DFT results

| Crystal | System | Method | Remark | Quadrupole coupling C_Q of ¹⁷O [MHz] | Field-gradient asymmetry η |
|---|---|---|---|---|---|
| low-density amorphous InGaZnO4 (5.24 g/cm³) | O atom (neighbours Ga at 1.80 Å (which has 4 O), Zn at 1.91 Å (2 O), In at 2.12 Å (5 O); 3.22 Å from the defect) at an O vacancy (charge 0; the missing O was bonded to 2 In, 1 Ga and 1 Zn; nearest metals Ga at 1.6 Å, Zn at 1.7 Å, In at 2.5 Å, In at 3.2 Å and Ga at 3.8 Å) | LAK on r2SCAN geometries | such values missed their lab check; a learned potential made the glass; the sign means little, as η is near 1 | -2.58 | 0.89 |